Calculated properties

Task: estimate the r²SCAN result for the barium samarium scandium oxide BaSm$_2$Sc$_2$O$_7$ (P4$_2$/mnm, No. 136).
Answer: mean Bader basin volume (Ba) 22.6 Å³, mean Bader basin volume (Sm) 15.7 Å³, mean Bader basin volume (Sc) 8.1 Å³ and mean Bader basin volume (O) 14.0 Å³

Task: estimate the r²SCAN result for the Sc-Hf-Ga compound ScHfGa$_6$ (P4/mmm, No. 123).
Answer: mean Bader basin volume (Sc) 11.1 Å³, mean Bader basin volume (Hf) 15.0 Å³ and mean Bader basin volume (Ga) 18.1 Å³